First-principles data

TiMn2Sn in Ama2 by MACE-MPA-0 (machine-learned potential) => shear modulus (VRH average) 29.37 GPa, modulus of elasticity (Hill average) 78.12 GPa
CoNiTi2O6 in R3 by r2SCAN meta-GGA (remark: not the ground state; doubtful: it includes the strain energy of another functional's geometry) => ΔH_f -2.47 eV/atom
monoclinic Ge2Hf3SiN8 in #6 by GGA-PBEsol (remark: doubtful) => direction-averaged hole mass m_h (harmonic mean) 1.406 mₑ
beta-silicon nitride, substitutional antimony on the silicon site (Sb_{Si}), 1 in 12 by GGA-PBEsol (remark: doubtful) => net μ_spin per cell 0.332 μ_B, highest spin magnetic moment among all atomic sites 0.069 μ_B
chalcopyrite lithium indium telluride, (110) facet, 11.5 Å film by GGA-PBE => calculated smallest valence-to-conduction band gap at the same k-point 1.653 eV [expt.: bulk LiInTe2 (tetragonal, I-42d): band gap 1.5 eV (direct)]
zinc-blende Si0.5Ge0.5, (110) facet, 9.9 Å film, hydrogen-capped by HSEsol => calculated smallest valence-to-conduction band gap at the same k-point 1.679 eV
monoclinic TiW7 in #10, substitutional vanadium on the titanium site, 1 in 4 by r2SCAN meta-GGA => energy of substitution 0.00 eV
cubic europium hexaboride in #221, substitutional strontium on the europium site (Sr_{Eu}), 1 in 4 by GGA-PBEsol => energy of substitution 0.31 eV